Computed values

2D NbOCl2 (monolayer, NbOI2 prototype), at +4% strain along the halogen-bridged axis with the other axis held, uniform polarization reversal at fixed lattice
functional: r2SCAN+rVV10
remark: not checked against measurements
Eb for polarization reversal: 17.26 meV per 8-atom cell